## BaBiAsO6 (P312, No. 149)
DFT-PBEsol results
remark: without LO-TO splitting
highest-frequency Γ mode without LO–TO splitting: 637 cm-1

## Y2ScAlO6 (R-3, No. 148), +0.8% [0001] uniaxial strain
DFT-PBEsol results
remark: without LO-TO splitting
highest-frequency Γ mode without LO–TO splitting: 709 cm-1

## chalcopyrite AuInSe2
DFT-PBEsol results
remark: without LO-TO splitting
highest-frequency Γ mode without LO–TO splitting: 200 cm-1

## MoPd7 (P-6m2, No. 187)
DFT-HSE06 results
remark: without LO-TO splitting
highest-frequency Γ mode without LO–TO splitting: 231 cm-1

## Ti2CoSi2 (P4/mbm, No. 127)
DFT-PBEsol results
remark: without LO-TO splitting
highest-frequency Γ mode without LO–TO splitting: 481 cm-1

## LaTlSe2 (R-3m, No. 166)
PET-OMat-S (machine-learned potential) results
remark: without LO-TO splitting
highest-frequency Γ mode without LO–TO splitting: 147 cm-1

## Y3Fe2Au (P4/mmm, No. 123)
DFT-PBEsol results
remark: doubtful: the cell's symmetry or starting geometry may have kept it from a lower structure; without LO-TO splitting
highest-frequency Γ mode without LO–TO splitting: 200 cm-1

## Sr2CaHf3O9 (Pm)
MACE-MPA-0 (machine-learned potential) results
remark: without LO-TO splitting
highest-frequency Γ mode without LO–TO splitting: 770 cm-1

## Au5InS4 (P-1, No. 2)
PET-OMat-S (machine-learned potential) results
remark: without LO-TO splitting
highest-frequency Γ mode without LO–TO splitting: 343 cm-1

## KHSe (P2_1/m, No. 11)
BEEF-vdW results
remark: doubtful: it relaxed to a cell whose proportions differ from the given one's by over 8%; without LO-TO splitting
highest-frequency Γ mode without LO–TO splitting: 2292 cm-1

## PbSn2S3 (P-3m1), on the lattice of PbSn2Se3
PET-OMat-S (machine-learned potential) results
remark: without LO-TO splitting
highest-frequency Γ mode without LO–TO splitting: 198 cm-1

## Pt4PdNi5 (P4/mmm, No. 123)
EAM (force field) results
remark: without LO-TO splitting
highest-frequency Γ mode without LO–TO splitting: 249 cm-1

## Ir2In5 (C2/c, No. 15)
DFT-PBEsol results
remark: without LO-TO splitting
highest-frequency Γ mode without LO–TO splitting: 225 cm-1

## Mg3CdN2O (P4/mmm, No. 123)
CHGNet 0.3.0 (machine-learned potential) results
remark: without LO-TO splitting
highest-frequency Γ mode without LO–TO splitting: 553 cm-1

## Ga3In2SbN3As3 (P31m, No. 157)
MACE-MPA-0 (machine-learned potential) results
remark: without LO-TO splitting
highest-frequency Γ mode without LO–TO splitting: 564 cm-1

## WNi2Ga (P4/mmm)
MACE-MPA-0 (machine-learned potential) results
remark: without LO-TO splitting
highest-frequency Γ mode without LO–TO splitting: 213 cm-1

## C4Br2F6Te (C2/c)
SevenNet-0+D3(BJ) (machine-learned potential) results
remark: without LO-TO splitting
highest-frequency Γ mode without LO–TO splitting: 1686 cm-1

## KTaSe2 (P6_3/mmc, No. 194)
MACE-MPA-0 (machine-learned potential) results
remark: without LO-TO splitting
highest-frequency Γ mode without LO–TO splitting: 240 cm-1

## C8H7BrO2 (P-1), at 2 GPa
rVV10 results
remark: doubtful: the cell isn't fully relaxed; without LO-TO splitting
highest-frequency Γ mode without LO–TO splitting: 3147 cm-1

## Sc6C (P-31m, No. 162)
DFT-PBEsol results
remark: without LO-TO splitting
highest-frequency Γ mode without LO–TO splitting: 443 cm-1

## Li4NiPtSe4 (Cm, No. 8)
SevenNet-l3i5 (machine-learned potential) results
remark: without LO-TO splitting
highest-frequency Γ mode without LO–TO splitting: 328 cm-1

## TaNi2Al5 (I4/mmm, No. 139)
MACE-MPA-0 (machine-learned potential) results
remark: without LO-TO splitting
highest-frequency Γ mode without LO–TO splitting: 360 cm-1

## Nb4MoGe3 (I4/mcm, No. 140)
DFT-PBEsol results
remark: without LO-TO splitting
highest-frequency Γ mode without LO–TO splitting: 309 cm-1

## Cs3H2F (P-3m1, No. 164)
DFT-PBEsol results
remark: without LO-TO splitting
highest-frequency Γ mode without LO–TO splitting: 724 cm-1